Calculated properties

Formula  Symmetry  Theory  Remark  Formation energy [eV per atom]
Ru2TaTi  P4/mmm  PBE  -  -0.5
ordered TiNiGe0.5Si0.5  Pmn21  LDA  doubtful: it includes the strain energy of another functional's geometry  -0.8
GeMn6Pb  P4/mmm  PBE  not the ground state  0.2
CaZrTe3  P63/mmc  PET-OMat-S (machine-learned potential)  -  -0.9
Co3NiFe8  Pm-3m  SCAN  doubtful: it includes the strain energy of another functional's geometry  0.4
ordered Al2Se1.5Te1.5  P2/m  PBE+D3(BJ)  -  -0.5
AgAuNi2O4  P63/mmc  PBE+U  -  -0.8
ordered Mg0.4Zn0.6S0.8Se0.2  R3m  PBEsol  -  -1.0